First-principles data

Within r2SCAN + spin-orbit coupling, MgHgCd₂Se₄ [I4̄2m, No. 121] (remark: The undoped crystal's own electrons and holes change the coefficient by 10 μV/K or more up to 10¹⁸ per cm³ at 900 K, and the second set's often at heavier doping and lower temperature too. Those values hang on the gap, and on giving electrons and holes the same relaxation time. r2SCAN usually makes a gap too narrow. HSE06 gives these bands a gap of 1.50 eV) is found to have an intrinsic Seebeck coefficient at 600 K of -670 uV/K and an intrinsic Seebeck coefficient at 900 K of -438 uV/K.